Within r2SCAN meta-GGA, CdSr2S2F2 (P42/nmc) is found to have a cell volume per atom of 20.6 Å³ per atom.

M-TaHoO4 was studied in HSE06 hybrid DFT, where its cell volume per atom equals 12.1 Å³ per atom.

Within r2SCAN meta-GGA, Zr6Sc2Mg2C3N7 (Cmmm) is found to have a cell volume per atom of 12.0 Å³ per atom.

Within r2SCAN meta-GGA, AlTlS2 (I-42d) is found to have a cell volume per atom of 25.2 Å³ per atom.

Ni2Co (Immm) was studied in r2SCAN meta-GGA, where its cell volume per atom equals 10.6 Å³ per atom.

Within r2SCAN meta-GGA, Cu4Pd10Ta (Immm) is found to have a cell volume per atom of 14.2 Å³ per atom.

Ba3OSe2 (P4/nmm) was studied in HSE06 hybrid DFT, where its cell volume per atom equals 32.3 Å³ per atom.

SiSe (Cmcm) was studied in r2SCAN+rVV10, where its cell volume per atom equals 24.6 Å³ per atom.

Within DFT (PBEsol), CaYNiGa3 (P-4m2) is found to have a cell volume per atom of 19.9 Å³ per atom.

InCsC4 (P6/mmm) was studied in r2SCAN meta-GGA, where its cell volume per atom equals 21.5 Å³ per atom.

Within r2SCAN meta-GGA, Zn2SiS4 (C2221) is found to have a cell volume per atom of 20.9 Å³ per atom.

Within r2SCAN meta-GGA, Sn3Ga4Ti10 (Pmma) is found to have a cell volume per atom of 17.4 Å³ per atom.

SnIn4Se3S (Pa-3) was studied in r2SCAN+rVV10, where its cell volume per atom equals 28.0 Å³ per atom.

B3AsO6 (P212121) was studied in r2SCAN meta-GGA, where its cell volume per atom equals 13.7 Å³ per atom.

Within r2SCAN meta-GGA, MgYLaO4 (Pnma) is found to have a cell volume per atom of 13.1 Å³ per atom.

Hf4N5 (C2/m) was studied in r2SCAN meta-GGA, where its cell volume per atom equals 12.7 Å³ per atom.

Within r2SCAN+rVV10, HgBa3Te2Se2 (C2/m) is found to have a cell volume per atom of 37.2 Å³ per atom.

Rb4NaSnWO3F9 (R3m) was studied in r2SCAN meta-GGA, where its cell volume per atom equals 16.4 Å³ per atom.

NiSc2Sb2 (P-4m2) was studied in r2SCAN meta-GGA, where its cell volume per atom equals 21.7 Å³ per atom.

Within r2SCAN+U+rVV10, CuLiO2 (C2/m) is found to have a cell volume per atom of 9.3 Å³ per atom.

Hf5S8 (R-3m) was studied in r2SCAN meta-GGA, where its cell volume per atom equals 20.4 Å³ per atom.

Ni4ZnB4 (Immm) was studied in r2SCAN meta-GGA, where its cell volume per atom equals 8.6 Å³ per atom.

Within r2SCAN+rVV10, PtAg2S3 (C2/m) is found to have a cell volume per atom of 19.8 Å³ per atom.

Within r2SCAN+rVV10, NbAcO4 (P2/c) is found to have a cell volume per atom of 14.6 Å³ per atom.